Calculations on CuNiTe (space group P4/nmm, no. 129) with PBEsol yield a ΔH_f of -0.09 eV per atom. Calculations on CdNSe₃ (space group R3̄, no. 148) with r²SCAN+D3(BJ) yield a ΔH_f of 0.20 eV per atom. Calculations on Ga₂Se₅ (space group C2/m, no. 12) with rVV10 yield a ΔH_f of -0.36 eV per atom. Calculations on SnAl₄Ni (space group P4/mmm, no. 123) with TM yield a ΔH_f of -0.11 eV per atom.